DFT results

Calculations on TaMo₂TiSi₄ [Pmm2, #25] (biaxially strained by +2.4% in the (100) plane) with HSE06 yield a density of states N(E) averaged over approximately EF ± 0.2 eV of 0.288 states/eV per atom.

Calculations on CaLa2CoO6 [R-3] with LDA yield a density of states N(E) averaged over approximately EF ± 0.2 eV of 0.603 states/eV per atom, a spin polarization P close to the Fermi level of -99.76 % and a maximum local spin moment of 0.759 μ_B.

With LDA, we obtain for CoIr [Pm3̄m, #221] (constrained to the IrAl lattice) a density of states N(E) averaged over approximately EF ± 0.2 eV of 2.266 states/eV per atom, a ⟨vF⟩ of 2.462 10⁵ m/s, a spin polarization P close to the Fermi level of -28.29 % and a maximum local spin moment of 1.559 μ_B.

Calculations on CaIn₂Ge [Fm3̄m, #225] with LDA yield a density of states N(E) averaged over approximately EF ± 0.2 eV of 0.334 states/eV per atom and a ⟨vF⟩ of 9.190 10⁵ m/s.

Calculations on Sn₆CuPd [R3̄, #148] (constrained to the PdAuSn₆ lattice) with r2SCAN (remark: doubtful) yield a density of states N(E) averaged over approximately EF ± 0.2 eV of 0.414 states/eV per atom.

With rVV10, we obtain for MoPtSe₄ [C2/m, #12] a density of states N(E) averaged over approximately EF ± 0.2 eV of 0.581 states/eV per atom, a shear modulus (VRH average) of 25.03 GPa, an E_Hill of 64.33 GPa and a Poisson's ratio from the Hill-averaged bulk and shear moduli of 0.285.

Calculations on ordered W₁.₅Mo₁.₅Pt [P4̄m2, #115] (biaxially strained by +1.2% in the (001) plane) with LAK yield a density of states N(E) averaged over approximately EF ± 0.2 eV of 0.717 states/eV per atom.

With r2SCAN-L, we obtain for Zr3Ti3Sn2Ge [P-62m] a density of states N(E) averaged over approximately EF ± 0.2 eV of 0.559 states/eV per atom.